Simulation summary

At the ωB97X-D3(BJ) level, gaseous Ni(OMe)2 (name: dimethoxonickel) shows a Ni–O interatomic distance (central atom to ligand) of 1.713 Å and an O–Ni–O valence angle of 180 °. According to r²SCAN+rVV10 on rescaled rev-vdW-DF2 geometries, Ga in place of one Ru atom 4.6 Å below the Ru(10-10) surface (remark: the same calculation in rev-vdW-DF2 missed its lab check on pure metals) has a substitution energy of Ga for Ru (Ga referenced to gas-phase GaH3 minus 3/2 H2, Ru to solid Ru) of -1.64 eV. According to r²SCAN+rVV10, the reaction GeH3CH3(g) → GeH2CH3* + H* (dissociative adsorption) at the two atoms of one dimer (bare Si and bare Si) on clean Si(001)-(2×1) (slab model with a 2.36 nm² lateral cell) (remark: this method missed its lab check on barriers) has a barrier height referenced to the adsorbed state of 0.31 eV, an apparent activation energy (TS relative to the separated reactants) of -0.32 eV and a reverse activation barrier E_a(rev) of 2.17 eV. According to rev-vdW-DF2 with HSE06 band edges, the point defect P_O in alpha-quartz SiO2 [P3_221] (Δμ_i = 0 for all elements, relative to the elemental phases) (remark: not converged with the cell's size; not checked against measurements) has a defect formation enthalpy with the Fermi energy at midgap of 6.61 eV and a preferred defect charge q with the electron chemical potential at mid-gap of 0.00 e. At the r²SCAN+rVV10 level, a fluorinated MgO (111) facet (13.1 bridging F/nm² before exchange) that has lost 2.2 O/nm² and gained 2 F for every O lost (periodic surface cell, 0.92 nm² in area) (remark: a rebuilt layer, which a real surface needn't reach) shows a no. of broken back bonds (whole cell) of 5. At the HSE06 on r²SCAN geometries level, a Ga atom (bonded to 4 O at 1.85 to 1.87 Å) in amorphous In-Ga-Zn oxide (In:Ga:Zn = 4:2:3) (defect-free, quenched sample 4) (remark: such values missed their lab check; a learned potential made the glass) shows a C_Q(⁷¹Ga) of 41.0 MHz. According to r²SCAN-D4//PBE0-D3(BJ), the gas-phase reaction Ga(SMe)3 → Ga(SMe)2 + SMe (remark: not checked against measurements) has a bond dissociation enthalpy, ΔH_298 of 313.0 kJ/mol. According to transition-state theory on optB88-vdW//r²SCAN+rVV10 (no better than guessing on published processes), the initial uptake of W(CO)6 after the inhibitor butanethiol (100 Pa; a full layer wherever it stays) on clean TiN(100) versus amorphous SiO2 with a surface OH density of 4.1 per nm² (precursor pressure at the surface 10 Pa) (remark: r2SCAN+rVV10 missed its lab check on sticking probabilities; first steps on ideal surfaces, not a film's selectivity; one patch of a glass that a learned potential made; the slab has a lower form; this approach missed its lab check on selectivity; uptake on TiN(100) may be too low) has a decades of uptake selectivity, TiN(100) over SiO2, at 150 °C of -54.3, a decades of uptake selectivity, TiN(100) over SiO2, at 250 °C of -44.2 and a decades of uptake selectivity, TiN(100) over SiO2, at 350 °C of -37.3. According to PBEsol, V_Mo-Pt_Mo in Mo (in the lowest-energy configuration along its migration path) (remark: a rival form or path lies close; this method missed its lab check) has a relaxation volume ΔV_rel of -6.9 Å^3. According to r²SCAN on HSE06 geometries, H_i-V_N in β-Si3N4 (+1 charge state, spin-1/2, at the N site with 3 Si neighbors at an average distance of 1.73 Å, near-Cs symmetry) (remark: this charge is never the stable one) has a summed spin population Σρ(H) of 0.21 electrons, a summed spin population Σρ(N) of 0.29 electrons and a summed spin population Σρ(Si) of 0.50 electrons. According to B3LYP-D4/C-PCM with 12 explicit outer waters, aqueous [Ni(NO3)(OH)(H2O)4] (octahedral, triplet, ligand bound by 1 O; ligand, in any protonation state: nitrate) has an average Ni–O bond distance to the ligand of 2.181 Å, a ⟨r(Ni–O_OH)⟩ of 2.035 Å, an average nickel–water bond length of 2.105 Å, a number of H-bonds donated by the solute to the outer waters of 7 and a number of solute–outer water hydrogen bonds with the solute as acceptor of 7. According to ωB97M-V/SMD//B3LYP-D4 with no outer waters, Fe(NH2OH)2(H2O)4²⁺ (aq) (octahedral, quintet, ligand bound by 2 O on N, protonated at amine N ×2; ligand, in any protonation state: hydroxylamine) has a lowest Wiberg bond order from Fe to the ligand's O on N of 0.21, a highest Wiberg bond order from Fe to the ligand's O on N of 0.27, a minimum iron–water Wiberg bond index of 0.12 and a highest WBI among the Fe–H2O bonds of 0.15.